Relaxed structures from a DFT study of B on Ga's site next to interstitial Ga in GaN (P63mc)

They can include metastable forms, forms that only their symmetry keeps from distorting, and reference structures, such as a clean host or a free molecule. Many lattices were held, and may come from another functional. Learned potentials proposed many of the starting structures, and made any amorphous part.

A supercell with the defect (1 B, 36 Ga and 36 N atoms, charge +1), relaxed in r2SCAN:
73
Lattice="-7.9599 2.7574 5.1846 7.9599 -2.7574 5.1846 4.7759 8.2721 5.1846" pbc="T T T"
N 0.005 1.827 1.967
Ga -1.588 0.92 2.611
Ga 1.6 0.919 2.578
N 1.601 0.896 4.536
N 4.781 0.923 4.549
N 0.03 3.627 4.546
N -3.201 3.718 4.539
N 3.159 3.667 4.523
N 6.415 -1.83 4.574
N -1.658 1.012 4.559
Ga 4.751 4.562 5.122
Ga 4.858 -0.904 5.209
Ga -0.002 1.806 5.197
Ga 3.196 1.85 5.177
Ga 6.375 1.832 5.186
Ga -3.237 1.91 5.193
Ga -1.552 4.51 5.196
Ga 1.586 4.579 5.2
Ga 3.175 7.359 5.167
N -0.002 1.835 7.141
N 3.182 1.832 7.125
N 6.375 1.82 7.134
N -3.186 1.859 7.14
N 4.772 4.533 7.069
N -4.777 4.606 7.13
N -1.587 4.584 7.143
N 3.2 7.342 7.149
N 0.003 7.353 7.136
N 6.418 7.376 7.069
N 4.782 -0.921 7.151
N 1.591 4.596 7.151
N 7.931 4.601 7.151
Ga 4.843 6.391 7.472
Ga 1.59 0.932 7.769
Ga 4.777 0.922 7.775
Ga 7.963 0.907 7.782
Ga -1.598 0.968 7.823
Ga 6.364 3.648 7.777
Ga -3.187 3.691 7.785
Ga 0.005 3.673 7.79
Ga 3.177 3.67 7.76
Ga 9.502 3.666 7.826
Ga -4.798 6.438 7.768
Ga -1.575 6.423 7.773
Ga 1.59 6.433 7.789
Ga 7.978 6.438 7.777
Ga 0.016 9.178 7.785
N 5.438 6.044 9.398
N 1.598 0.936 9.708
N 6.443 3.56 9.731
N 0.012 3.677 9.738
N 3.178 3.695 9.718
N -1.624 6.416 9.709
N 8.1 6.418 9.731
N 1.475 6.453 9.74
N -3.186 9.187 9.72
N -0.005 9.195 9.723
N 9.557 3.656 9.762
B 4.425 6.645 9.878
Ga -1.58 10.133 10.307
Ga 0.027 1.848 10.387
Ga 3.167 1.845 10.365
Ga 4.843 4.331 10.41
Ga 1.582 4.622 10.38
Ga 7.978 4.578 10.377
Ga -0.095 7.365 10.382
Ga 6.634 7.409 10.415
Ga 2.846 7.549 10.529
N 1.583 4.607 12.325
N 4.776 4.595 12.312
N 6.368 7.346 12.317
N 3.106 7.396 12.431
Ga 4.744 6.45 12.938

A supercell with the defect (1 B, 36 Ga and 36 N atoms, charge +1), relaxed in HSE06:
73
Lattice="-7.9599 2.7574 5.1846 7.9599 -2.7574 5.1846 4.7759 8.2721 5.1846" pbc="T T T"
N 0.006 1.826 1.968
Ga -1.588 0.92 2.611
Ga 1.6 0.918 2.577
N 1.602 0.896 4.537
N 4.782 0.923 4.55
N 0.029 3.628 4.548
N -3.2 3.717 4.54
N 3.16 3.668 4.523
N 6.414 -1.83 4.574
N -1.657 1.01 4.56
Ga 4.752 4.561 5.121
Ga 4.857 -0.905 5.207
Ga -0.002 1.808 5.197
Ga 6.375 1.832 5.186
Ga -3.236 1.91 5.192
Ga 3.197 1.851 5.177
Ga -1.552 4.513 5.195
Ga 1.586 4.579 5.199
Ga 3.174 7.359 5.165
N -0.002 1.834 7.142
N 3.182 1.833 7.126
N 6.375 1.821 7.135
N -3.186 1.858 7.141
N 4.773 4.535 7.068
N -4.777 4.605 7.131
N -1.586 4.584 7.143
N 3.2 7.341 7.149
N 0.003 7.352 7.137
N 6.416 7.375 7.068
N 4.783 -0.921 7.151
N 1.592 4.596 7.152
N 7.932 4.6 7.151
Ga 4.842 6.392 7.464
Ga 1.59 0.933 7.769
Ga 4.778 0.922 7.774
Ga 7.963 0.906 7.781
Ga -1.599 0.967 7.822
Ga 6.364 3.65 7.777
Ga -3.186 3.69 7.784
Ga 0.006 3.673 7.79
Ga 3.178 3.671 7.76
Ga 9.503 3.666 7.826
Ga -4.798 6.436 7.768
Ga -1.575 6.422 7.774
Ga 1.59 6.433 7.788
Ga 7.977 6.437 7.776
Ga 0.017 9.178 7.785
N 5.439 6.045 9.398
N 1.597 0.936 9.709
N 6.439 3.563 9.733
N 0.011 3.677 9.739
N 3.179 3.694 9.72
N -1.624 6.417 9.709
N 8.098 6.42 9.732
N 1.476 6.454 9.742
N -3.186 9.187 9.721
N -0.005 9.195 9.724
N 9.555 3.656 9.762
B 4.427 6.644 9.875
Ga -1.579 10.133 10.306
Ga 0.025 1.848 10.386
Ga 3.166 1.843 10.364
Ga 4.842 4.328 10.412
Ga 1.581 4.621 10.38
Ga 7.978 4.579 10.377
Ga -0.095 7.364 10.38
Ga 6.638 7.414 10.418
Ga 2.841 7.55 10.53
N 1.583 4.606 12.326
N 4.776 4.594 12.312
N 6.369 7.347 12.317
N 3.107 7.396 12.43
Ga 4.745 6.45 12.937

A supercell with the defect (1 B, 36 Ga and 36 N atoms, charge +1), relaxed in PBEsol:
73
Lattice="-7.9599 2.7574 5.1846 7.9599 -2.7574 5.1846 4.7759 8.2721 5.1846" pbc="T T T"
N 0.004 1.827 1.967
Ga -1.588 0.92 2.611
Ga 1.599 0.919 2.578
N 1.601 0.899 4.536
N 4.781 0.923 4.55
N 0.029 3.627 4.547
N -3.201 3.717 4.54
N 3.159 3.668 4.523
N 6.414 -1.83 4.574
N -1.656 1.01 4.558
Ga 4.752 4.562 5.121
Ga 4.857 -0.904 5.209
Ga -0.002 1.806 5.198
Ga 6.374 1.833 5.187
Ga -3.236 1.908 5.194
Ga 3.197 1.851 5.179
Ga -1.553 4.51 5.197
Ga 1.585 4.579 5.2
Ga 3.174 7.358 5.165
N -0.003 1.835 7.142
N 3.182 1.833 7.126
N 6.374 1.822 7.135
N -3.187 1.859 7.141
N 4.771 4.534 7.068
N -4.778 4.606 7.131
N -1.587 4.584 7.144
N 3.197 7.343 7.147
N 0.002 7.352 7.136
N 6.416 7.377 7.068
N 4.783 -0.921 7.151
N 1.59 4.596 7.151
N 7.93 4.601 7.151
Ga 4.839 6.394 7.468
Ga 1.59 0.934 7.77
Ga 4.777 0.923 7.776
Ga 7.962 0.907 7.782
Ga -1.599 0.968 7.822
Ga -3.187 3.69 7.785
Ga 0.005 3.673 7.791
Ga 3.176 3.672 7.761
Ga 6.362 3.651 7.779
Ga 9.501 3.667 7.825
Ga -4.799 6.437 7.769
Ga -1.575 6.423 7.774
Ga 1.59 6.433 7.789
Ga 7.975 6.438 7.778
Ga 0.017 9.178 7.786
N 5.458 6.031 9.383
N 1.598 0.937 9.709
N 6.44 3.56 9.733
N 0.011 3.678 9.739
N 3.175 3.694 9.718
N -1.623 6.417 9.709
N 8.099 6.42 9.732
N 1.479 6.453 9.74
N -3.187 9.188 9.718
N -0.004 9.194 9.723
N 9.554 3.657 9.761
B 4.443 6.641 9.88
Ga -1.58 10.133 10.306
Ga 0.025 1.848 10.387
Ga 3.167 1.844 10.366
Ga 4.838 4.329 10.412
Ga 1.581 4.621 10.381
Ga 7.976 4.579 10.378
Ga -0.092 7.365 10.383
Ga 6.634 7.414 10.418
Ga 2.854 7.544 10.525
N 1.582 4.607 12.326
N 4.775 4.594 12.313
N 6.369 7.347 12.32
N 3.106 7.396 12.429
Ga 4.744 6.45 12.935

A supercell with the defect (1 B, 36 Ga and 36 N atoms, charge +1), relaxed in RPBE:
73
Lattice="-7.9599 2.7574 5.1846 7.9599 -2.7574 5.1846 4.7759 8.2721 5.1846" pbc="T T T"
N 0.004 1.828 1.968
Ga -1.588 0.92 2.612
Ga 1.598 0.92 2.578
N 1.6 0.898 4.535
N 4.781 0.924 4.55
N 0.031 3.624 4.546
N -3.201 3.718 4.539
N 3.157 3.668 4.523
N 6.417 -1.83 4.574
N -1.654 1.008 4.558
Ga 4.751 4.562 5.119
Ga 4.861 -0.902 5.211
Ga -0.001 1.803 5.198
Ga 6.375 1.833 5.187
Ga -3.237 1.908 5.194
Ga 3.196 1.852 5.178
Ga -1.552 4.506 5.198
Ga 1.584 4.579 5.201
Ga 3.172 7.359 5.165
N -0.003 1.835 7.141
N 3.181 1.833 7.126
N 6.374 1.822 7.135
N -3.188 1.859 7.141
N 4.769 4.533 7.067
N -4.778 4.607 7.131
N -1.588 4.584 7.145
N 3.194 7.345 7.149
N 0.002 7.353 7.136
N 6.416 7.38 7.067
N 4.782 -0.92 7.153
N 1.589 4.597 7.152
N 7.929 4.602 7.152
Ga 4.835 6.396 7.462
Ga 1.589 0.934 7.769
Ga 4.777 0.923 7.775
Ga 7.962 0.908 7.782
Ga -1.6 0.969 7.822
Ga -3.188 3.691 7.786
Ga 0.004 3.673 7.792
Ga 3.175 3.672 7.76
Ga 6.36 3.652 7.78
Ga 9.499 3.667 7.825
Ga -4.8 6.439 7.769
Ga -1.575 6.423 7.773
Ga 1.59 6.433 7.789
Ga 7.974 6.439 7.779
Ga 0.017 9.178 7.786
N 5.466 6.028 9.379
N 1.598 0.938 9.708
N 6.441 3.557 9.734
N 0.011 3.678 9.74
N 3.173 3.696 9.717
N -1.622 6.417 9.709
N 8.103 6.42 9.733
N 1.481 6.452 9.739
N -3.187 9.188 9.718
N -0.003 9.193 9.723
N 9.554 3.656 9.762
B 4.451 6.634 9.88
Ga -1.58 10.133 10.304
Ga 0.027 1.849 10.388
Ga 3.166 1.845 10.366
Ga 4.837 4.327 10.415
Ga 1.582 4.623 10.381
Ga 7.974 4.58 10.377
Ga -0.093 7.366 10.384
Ga 6.636 7.416 10.421
Ga 2.86 7.54 10.524
N 1.581 4.608 12.325
N 4.775 4.597 12.315
N 6.366 7.347 12.322
N 3.107 7.395 12.431
Ga 4.742 6.451 12.934
